Calculated properties

* AlAs$_{2}$B$_{3}$P$_{2}$ (P3m1), neutral As vacancy (V$_{As}$) (3-fold site), 32-atom cell, from the pure elements: GGA-PBEsol formation energy E$_{f}$ 2.1 eV
* CoTeI (C2/m), sheet, 1 layer: TM calculated lowest direct bandgap 1.009 eV
* Nb$_{2}$Ru$_{3}$Ti (P$\bar{3}$m1): r2SCAN+SOC average DOS within approximately ±0.2 eV of the Fermi level 1.248 states/eV per atom
* NNiOSc (Pmmm), neutral interstitial H atom (H$_{i}$), 32-atom cell: GGA-PBEsol average DOS within approximately ±0.4 eV of the Fermi level 0.336 states/eV per atom, cell spin magnetic moment 0.072 μ_B, largest single-site spin moment (m$_{max}$) 1.123 μ_B